1. 3C-SiC, chromium-for-silicon substitution: r2SCAN with HSE06 band edges (remark: a charge may not be stable; this method missed its lab check) highest stable charge 2 e
2. ferroelectric orthorhombic HfO$_2$, interstitial arsenic: DD-RSH-CAM (remark: a lower state may be missing; this method missed its lab check) highest stable charge 5 e